amorphous In-Ga-Zn-O (In:Ga:Zn = 3:1:1), H atom (neighbours Ga at 1.66 Å (which has 4 O), In at 2.03 Å (4 O), In at 2.37 Å (5 O); nearest O at 2.18 and 2.44 Å) at an O vacancy holding one H (charge -1; as H on metal; the missing O was bonded to 3 In and 1 Ga; nearest metals Ga at 1.4 Å, In at 2.0 Å, In at 2.5 Å, In at 3.6 Å and Ga at 3.9 Å) by r²SCAN (remark: such values missed their lab check, which had only other elements; a learned potential made the glass; metals trap two of the electrons, and in HSE06 such forms are almost never as stable as charge +1) => ²H NMR quadrupolar coupling parameter C_Q 0.041 MHz, EFG asymmetry parameter η 0.50
amorphous In-Ga-Zn-O (In:Ga:Zn = 1:1:2), H atom (neighbours Ga at 1.67 Å (which has 3 O), Zn at 1.71 Å (3 O); nearest O at 2.75 and 2.78 Å) at an O vacancy holding one H (charge -1; as H on metal; the missing O was bonded to 1 Ga and 2 Zn; nearest metals Ga at 1.8 Å, Zn at 2.0 Å, Zn at 2.6 Å, Zn at 3.2 Å and Zn at 3.7 Å) by r²SCAN (remark: such values missed their lab check, which had only other elements; a learned potential made the glass; it may ionize in a larger cell; metals trap two of the electrons, and in HSE06 such forms are almost never as stable as charge +1; includes a lasting rearrangement of the glass) => ²H NMR quadrupolar coupling parameter C_Q 0.075 MHz, EFG asymmetry parameter η 0.26